DFT results

Task: estimate the r²SCAN+U result for GaCrCl2F (P4/mmm).
Answer: Ga 4s orbital occupancy per atom 1.9, VBM-referenced center of mass of the occupied Ga 4s partial DOS -4.62 eV, Ga 4p orbital occupancy per atom 0.6, VBM-referenced center of mass of the occupied Ga 4p partial DOS -4.59 eV, Cr 3d orbital occupancy per atom 4.4 and VBM-referenced center of mass of the occupied Cr 3d partial DOS -2.20 eV

Task: estimate the r²SCAN+U result for FrMn2P6O18 (C2/m).
Answer: magnitude of m_s(Mn) with SOC 3.85 μ_B

Q: What does r²SCAN give for CsK2IrO4 (I4/mmm)?
A: The magnitude of m_s(Ir) with SOC is 0.62 μ_B and the magnitude of m_s(O) with SOC is 0.20 μ_B.

Q: What does r²SCAN give for TaMn2B4 (Immm)?
A: The ΔE_f is -0.6 eV per atom.

Task: estimate the r²SCAN result for Sc6GaSb2 (P-62m).
Answer: spectral reflectance R(λ) at 450 nm 37 %, spectral reflectance R(λ) at 550 nm 42 %, spectral reflectance R(λ) at 633 nm 51 % and spectral reflectance R(λ) at 650 nm 51 %

Q: What does HSE06 give for K5AuSb2 (R-3m)?
A: The theoretical min. direct gap is 1.78 eV, the theoretical electronic band gap E_g with SOC included is 1.40 eV and the theoretical direct gap E_g,dir with spin-orbit coupling included is 1.61 eV.

Q: What does r²SCAN+U+rVV10 give for Rb2MnBr5 (I4mm)?
A: The m_h (∥ ab) is 1.8 m_e and the hole effective mass along c is 1.5 m_e.

Q: What does r²SCAN give for RbDy(SeO4)2 (P-3)?
A: The m_h (∥ ab) is 9.0 m_e and the hole effective mass along c is 12 m_e.

Q: What does r²SCAN give for La2Zn4Ga3Ge (P-4m2)?
A: The ΔE_f is -0.6 eV per atom.

Q: What does r²SCAN give for MnRh4Al3 (Pmmm)?
A: The interband part of Im ε(ω) at a photon energy of 3 eV is 13 and the interband part of Im ε(ω) at a photon energy of 5 eV is 6.2.

Task: estimate the r²SCAN result for Sc3PdPt2 (P-3m1).
Answer: interband part of Im ε(ω) at a photon energy of 0.5 eV 61, interband part of Im ε(ω) at a photon energy of 0.75 eV 22, interband part of Im ε(ω) at a photon energy of 1 eV 15, interband part of Im ε(ω) at a photon energy of 1.25 eV 13, interband part of Im ε(ω) at a photon energy of 1.5 eV 8.4 and interband part of Im ε(ω) at a photon energy of 2 eV 6.4

Q: What does r²SCAN give for Nb2Co2InBi (I-42d)?
A: The energy separation ΔE to the next valence band is 0.00 eV.

Task: estimate the r²SCAN result for PtCuGa (C2/m).
Answer: spectral reflectance R(λ) at 450 nm 47 %, spectral reflectance R(λ) at 550 nm 54 %, spectral reflectance R(λ) at 633 nm 66 % and spectral reflectance R(λ) at 650 nm 68 %

Q: What does r²SCAN shifted to the HSE06 gap give for α-Zn3(BO3)(PO4)?
A: The refractive index extrapolated to infinite wavelength is 1.70, the ion-clamped dielectric constant is 2.91, the real part of the complex refractive index at 589 nm is 1.72, the long-wavelength refractive-index anisotropy is 0.016, the birefringence value (Δn) at λ = 589 nm is 0.017 and the Abbe number is 65.

Q: What does r²SCAN+rVV10 give for PoS (P1)?
A: The average Po Bader charge is 0.49 e and the average S Bader charge is -0.49 e.

Q: What does r²SCAN+rVV10 give for Rb5SmO4 (Pmmn)?
A: The conduction-band effective mass along a is 0.45 m_e, the conduction-band effective mass along b is 0.46 m_e and the conduction-band effective mass along c is 0.49 m_e.

Q: What does r²SCAN+rVV10 give for CuMnTeSe (R3m)?
A: The d_NN(Cu–Se) is 2.39 Å, the d_NN(Mn–Se) is 2.49 Å and the d_NN(Cu–Te) is 2.53 Å.

Task: estimate the r²SCAN+rVV10 shifted to the HSE06 gap result for C7H6S4 (P2_1/c).
Answer: index of refraction at 589 nm along a principal axis tilted 32° from a 1.73, n (λ = 589 nm, E at 34° to c) 2.23 and index of refraction along b at a wavelength of 589 nm 2.73

Q: What does r²SCAN give for LaYCo4B4 (P4/mmm)?
A: The CIE 1976 lightness is 75, the CIELAB a* is 0.00, the CIE 1976 b* coordinate is 9 and the CIELAB chroma C* is 9.

Q: What does r²SCAN+rVV10 give for C11H10N2O (Cc)?
A: The conduction-band effective mass along c is 7.3 m_e, the conduction-band effective mass along b is 16 m_e and the electron effective mass m* parallel to the reciprocal axis a* is 44 m_e.

Task: estimate the r²SCAN result for CaAu5Ge2 (Immm) (remark: elastically unstable).
Answer: D_calc 12.1 g/cc

Q: What does r²SCAN+rVV10 give for the 121Sb Mössbauer spectrum of NbSbF10 (P-1)?
A: The Sb Mössbauer shift δ (w.r.t. InSb) is 9.87 mm/s, the Mössbauer quadrupole coupling of antimony is 4.05 mm/s, the principal EFG component V_zz at the Sb site is -9.23 ×10²¹ V/m² and the antimony electric field gradient (EFG) asymmetry parameter is 0.71.

Q: What does r²SCAN give for Rb3Pa2H2O5 (I4/mmm)?
A: The volume-normalized absorption cross section of a small nanosphere in water (400–700 nm) is 0.15 μm²/μm³ and the volume-normalized absorption cross section of a small nanosphere in water (700–1350 nm) is 0.20 μm²/μm³.

Task: estimate the r²SCAN result for TmCoGa5 (P4/mmm).
Answer: interband part of Im ε(ω) at a photon energy of 0.5 eV 36, interband part of Im ε(ω) at a photon energy of 0.75 eV 34, interband part of Im ε(ω) at a photon energy of 1 eV 29, interband part of Im ε(ω) at a photon energy of 1.25 eV 25, interband part of Im ε(ω) at a photon energy of 1.5 eV 23 and interband part of Im ε(ω) at a photon energy of 2 eV 23